DFT results

## dhcp Co
PBE results
mean density of states in a window of roughly ±0.2 eV centred on EF: 0.884 states/eV per atom
avg. Fermi velocity vF: 3.269 10⁵ m/s
near-EF spin polarization: -64.73 %
max. atomic spin moment ms: 1.673 μB
lab value: Co (phase not stated): ordered moment 1.71 μB (for Co, net of 3d and 4s parts, neutron diffraction)

## In2PtLu in P4/mmm, no. 123
PET-OMat-S (machine-learned potential) results
volume per atom: 21.3 Å³ per atom

## ordered MoS0.75Se1.25 in P3m1, no. 156, (0001)-plane biaxial strain: -0.8%
GFN1-xTB (tight binding) results
remark: doubtful: it relaxed to a cell whose proportions differ from the given one's by over 8%
total energy per atom referenced to zero strain: 1.299 meV per atom
average in-plane stress (tensile positive): -1.360 GPa

## Al8Cu2Ni5Ir in Cmmm, no. 65, -1.2% uniaxial strain parallel to [100]
PBEsol results
computed band-gap energy: 0.00 eV

## ordered GaTe0.5Se0.5, two-dimensional crystal, biaxial strain ε∥ = +0.5%
HSE06 results
remark: doubtful
EA: 4.14 eV

## ordered Ge0.5Si2.5N4 in I-4, no. 82
PBE results
remark: doubtful: it includes the strain energy of another functional's geometry
formation energy: -0.74 eV/atom

## Cu3Cd3P4 in P-43m
PET-OMAD-S (machine-learned potential) results
arithmetic mean of the Voigt and Reuss shear moduli: 7.67 GPa
modulus of elasticity (Hill average): 22.35 GPa
C11: 106.5 GPa
C12: 74.74 GPa
C44: 4.49 GPa

## NiCo4Si10 in I4/mmm, no. 139
PBEsol results
volume per atom: 12.6 Å³ per atom

## MoW2O9 in P4/mmm, no. 123
r2SCAN results
computed band-gap energy: 0.18 eV

## FeBa2I6 in Fm-3m, no. 225
LDA results
volume per atom: 32.4 Å³ per atom

## BiSbSTe2 in R3m, no. 160, (0001)-plane biaxial strain: +1%
PBE+D3(BJ) results
lattice strain perpendicular to the (0001) planes: -1.136 %

## VTaO4 in I41md
HSE06 results
net magnetization: 0.33 μB/atom

## ordered KAgSe0.5Te0.5 in P4mm, no. 99, +1.6% uniaxial strain parallel to [001]
PBE results
remark: without LO-TO splitting
highest-frequency Γ mode without LO–TO splitting: 131 1/cm

## Tl3SbTe3 in R3m, no. 160, +3% shear, axes [1-100] and [0001]
PW91 results
reciprocal of the direction-averaged inverse hole effective mass: 0.486 mₑ

## CoFe6Mn in P4/mmm, no. 123
MEAM (force field) results
remark: without LO-TO splitting
highest-frequency Γ mode without LO–TO splitting: 285 1/cm

## Ni5Pt in Cmmm, no. 65, +1% uniaxial strain parallel to [001]
MEAM (force field) results
total energy per atom referenced to zero strain: 0.451 meV per atom
uniaxial stress (+ tensile, − compressive): 1.239 GPa

## Pd4GeTi in P-6m2, on the lattice of Pd4GeSn
PBEsol results
computed band-gap energy: 0.00 eV

## VTiTa2C4 in C2/m, no. 12, -1.2% uniaxial strain parallel to [010]
optB86b-vdW results
mean density of states in a window of roughly ±0.2 eV centred on EF: 0.411 states/eV per atom

## LuNbO4 in Cmmm
PBE results
bulk modulus B: 181 GPa

## NiPtSi2 in Pmc2_1, no. 26, -3% uniaxial strain parallel to [001]
PBE results
first-shell Ni bond distance (max.): 2.850 Å
average transverse strain: 0.976 %

## Al4Sb3N in P-43m, on the lattice of Ga4Sb3N
PBEsol results
remark: without LO-TO splitting
highest-frequency Γ mode without LO–TO splitting: 467 1/cm

## TiVO4 in Cm, +3% uniaxial strain along [010]
PBE results
volume per atom: 12.0 Å³ per atom

## HfSe2, two-dimensional crystal, biaxial strain ε∥ = -0.8%
PBEsol results
softest optical mode frequency at q = 0 (negative if unstable): 95.28 1/cm

## In2GaAlP4 in R3m, on the lattice of In2GaAlAs4
LDA results
average electron effective mass: 0.04 mₑ